ordered In₀.₅Ga₀.₅Te₀.₅S₀.₅ (space group #8), Cm-type order, 50% pairs of dissimilar atoms by rev-vdW-DF2 → formation energy -0.39 eV per atom
GaPbIO₆ (space group #149) by MACE-MPA-0 (machine-learned potential) → formation energy -1.17 eV per atom
PbSnZnS₃ (space group #107) by MS-PBEl → formation energy -0.35 eV per atom
Sn2GeTe6 (space group R-3) by LDA (remark: doubtful: it includes the strain energy of another functional's geometry) → formation energy -0.08 eV per atom
Zr₆AuBi₂ (space group #189) by LAK (remark: doubtful: it includes the strain energy of another functional's geometry) → formation energy -0.34 eV per atom
BiAlCl₆ (space group #148) by HSE06 (remark: doubtful: it includes the strain energy of another functional's geometry) → formation energy -1.23 eV per atom
VAs (space group #109) by RPA@PBEsol (remark: doubtful: it includes the strain energy of another functional's geometry) → formation energy -0.55 eV per atom
ZnGa₂GeO₆ (space group #146) by HSE06 → formation energy -1.81 eV per atom
Au4Ga3Bi3 (space group P3m1) by revTPSS (remark: doubtful: it includes the strain energy of another functional's geometry) → formation energy -0.05 eV per atom
NbVBr6 (space group P-31m) by r²SCAN+D3(BJ) → formation energy -1.33 eV per atom
Ni₅GaSi (space group #123) by WC (remark: doubtful: it includes the strain energy of another functional's geometry) → formation energy -0.34 eV per atom
CsKNa2Cd4P4 (space group I4mm) by PET-OMAD-S (machine-learned potential) → formation energy -0.30 eV per atom
CaAu₄Hg₂ (space group #139) by PBEsol → formation energy -0.30 eV per atom
Y2Ru2Ga3 (space group C2/m) by SevenNet-l3i5 (machine-learned potential) → formation energy -0.60 eV per atom
Zr₆O₃N (space group #155), R32-type order, 50% pairs of dissimilar atoms by SevenNet-l3i5 (machine-learned potential) → formation energy -1.90 eV per atom
PdGaBr₆ (space group #2) by PET-MAD-S 1.6 (machine-learned potential) (remark: doubtful) → formation energy -0.64 eV per atom